Formula; Space group; Functional; Computed bandgap energy [eV]
Cu4CdHgBr8; Amm2; DFT-r2SCAN; 0.5
SrPbPCl; Pmm2; HISS; 1.1